DFT (PBEsol) predicts that HfPb₂GeO₈ (space group Cmm2) has a bulk modulus of 176 GPa.
DFT-LDA predicts that SnPtGe (space group F4̄3m) has a bulk modulus of 124 GPa.
SevenNet-l3i5 (machine-learned potential) gives HfAl2 (space group Cmmm) a bulk modulus of 115 GPa.
DFT (PBEsol) predicts that KGaSn (space group P6₃/mmc) has a bulk modulus of 22 GPa.
GFN1-xTB (tight binding) predicts that Sn₅Ge₄Si₃ (space group P3m1) has a bulk modulus of 58 GPa.
DFT (PBEsol) gives ZrCuAg₂ (space group I4/mmm) a bulk modulus of 132 GPa.
HSE06 hybrid DFT gives Ga2AlPSb2 (space group I-4m2) a bulk modulus of 71 GPa.
PET-OMAD-S (machine-learned potential) predicts that Ge3Pb6C (space group R3m) has a bulk modulus of 40 GPa.
HSE06 hybrid DFT gives GaAlNP (space group P3m1) a bulk modulus of 121 GPa.
DFT (PBEsol) gives B₄As₃P (space group P4̄3m) a bulk modulus of 148 GPa.
DFT-LDA gives Ti3SnC (space group Pm-3m) a bulk modulus of 171 GPa.
DFT (PBEsol) predicts that Au₄Ge₄BiSb₃ (space group P3m1) has a bulk modulus of 70 GPa.
DFT (PBEsol) gives Ge₃C₅ (space group P1) a bulk modulus of 135 GPa.
HSE06 hybrid DFT gives SrMgYWO6 (space group Cm) a bulk modulus of 154 GPa.
PET-MAD-S 1.6+D3(BJ) (machine-learned potential) gives SrAg₂SiS₄ (space group I222) a bulk modulus of 53 GPa.
DFT (PBEsol) gives ZrNb₃Ti₄Ge₄ (space group Amm2) a bulk modulus of 160 GPa.